First-principles data

DFT (r2SCAN) run on MnCu2SiTe4 (I-42m, No. 121), (001) face finished: ionization potential = 5.0 eV